## In1 Li1 O6 W2 (Fm-3m, no. 225)
PBEsol results
remark: doubtful: the cell and its end members may not have kept one structure
enthalpy of mixing ΔH_mix from the R-3c end members LiWO3 and InWO3: 45.95 meV per atom